Simulation summary

Compound & Space group & Theory & K0 [GPa] \\
\hline
Cu₂InAlO₄ & No. 166 & GGA-PBEsol & 152 \\
Ta4NbWCN5 & Pm & PET-OMat-S (machine-learned potential) & 307 \\